CrAsSiO (Pmmn, No. 59), ↑↓↑↓ spin order | HSE06 | net magnetic moment μ 0.0 μB/atom
MnFePtNi5 (Amm2, No. 38), under uniaxial strain of +3% in the [100] direction, other dimensions fixed | PBEsol | net magnetic moment μ 1.2 μB/atom
CrMoPt2Ni12 (Cmmm, No. 65), strained +3% in shear between [001] and [010] | PBEsol | net magnetic moment μ 0.1 μB/atom
V2Se5 (P21/m, No. 11) | r²SCAN+D3(BJ) | net magnetic moment μ 0.2 μB/atom
Au2Cu2O3 (I41/amd, No. 141) | mBEEF (remark: doubtful) | net magnetic moment μ 0.3 μB/atom
V2MoS6 (P-1), on the lattice of V2MoSe6 | rVV10 | net magnetic moment μ 0.2 μB/atom
Fe3B (Pnma, No. 62), under uniaxial strain of +1% in the [001] direction | r2SCAN | net magnetic moment μ 1.7 μB/atom
CsCrSb2S7 (C2, No. 5) | LDA | net magnetic moment μ 0.3 μB/atom
Sc4CoCu3 (P4/mmm), -2.4% biaxial strain in the (001) plane | r2SCAN (remark: doubtful) | net magnetic moment μ 0.1 μB/atom
FePd3Ag (Cmcm, No. 63) | MGGAC | net magnetic moment μ 0.8 μB/atom
PuNi3 (Pm-3m) | HSE12s (remark: doubtful) | net magnetic moment μ 1.2 μB/atom
TaVPt2Se8 (P-1) | rVV10 | net magnetic moment μ 0.2 μB/atom